Calculated properties

compound, case, method, remark, ¹⁷O QCC (C_Q) [MHz], EFG asymmetry parameter η
amorphous ternary oxide containing indium and zinc in a mole ratio of 5 to 1, "O atom (bonded to 3 In; to 4 In without the defect; 3.34 Å from the defect) at an O vacancy (charge 0; the missing O was bonded to 3 In; nearest metals In at 1.8 Å, In at 1.9 Å, In at 2.4 Å, Zn at 3.0 Å and In at 3.8 Å)", r2SCAN, such values missed their lab check; a learned potential made the glass, 3.55, 0.37